DFT results

| Compound | Space group | System | Method | Remark | Result |
|---|---|---|---|---|---|
| BaNiGa2(10-10) surface | R-3m | film 7.2 angstroms in thickness | PBEsol | - | density of states within about 0.2 eV of the Fermi level 0.866 states/eV per atom |
| NbVMo2 | Fm-3m | - | AM05 | - | density of states within about 0.4 eV of the Fermi level 0.766 states/eV per atom |
| Sr2Ir2CuSi3 | Amm2 | - | BEEF-vdW | doubtful: it includes the strain energy of another functional's geometry | formation energy -0.6 eV per atom |
| langasite-type Ba3Ga3Si2NbO14 | - | Sb dopant on a Si site, 1 out of 4 | DD-RSH-CAM | - | calculated widest gap near the Fermi level 3.553 eV; calculated gap between filled and empty levels 3.014 eV; net spin moment of the cell 1 μB; largest spin moment on one atom 0.317 μB |
| CrNbCN(11-20) surface | R3m | film 7.6 angstroms in thickness | PBEsol | - | density of states within about 0.2 eV of the Fermi level 0.518 states/eV per atom; spin polarisation near the Fermi level 7.91 %; largest spin moment on one atom 1.710 μB |
| Pt5Au | P4/mmm | Ni dopant on a Pt site (site 3 of 3), 1 out of 20 | r2SCAN | - | lattice constant a 2.796 Å; lattice constant c 11.90 Å; mean distance from the doped site to its 12 nearest neighbours 2.743 Å; change in volume per atom -0.919 % |
| Sr7H12Br2 | P-6 | neutral Br vacancy (15-fold site), 63-atom cell, from the pure elements | PBEsol | doubtful: a label or description may not fit the structure that was computed | formation energy 4.0 eV |
| Y2CuGa | Fm-3m | - | SevenNet-0 (machine-learned potential) | - | longitudinal speed of sound in a polycrystal 3.976 km/s; transverse speed of sound in a polycrystal 1.875 km/s; elastic Debye temperature 223.6 K |